Compound; Space group; Case; Functional; Remark; Result
AgC2N3; Pnma; at 6 GPa; r2SCAN; -; "longest C bond length in the first coordination shell 1.285 Å; volumetric strain -17.79 %"
Fe5ZrSc4; P4/mmm, No. 123; pressurized to 6 GPa; HSE06; doubtful; magnetic moment 1.2 Bohr magnetons per atom
Bi2FePdSr; F222, No. 22; -; PET-OMat-S (machine-learned potential); -; Γ-point frequency of the computational cell's topmost phonon branch 165.9 cm-1
Sn3Ge2Si; P3m1, No. 156; -; r2SCAN; -; "unit-cell parameter a 4.298 Å; cell parameter along the c axis 21.29 Å; D_calc 5.164 g/cm^3; mean nearest-neighbour (NN) spacing 2.595 Å; minimum distance from Ge to its nearest neighbors 2.402 Å; longest Ge bond length in the first coordination shell 2.667 Å"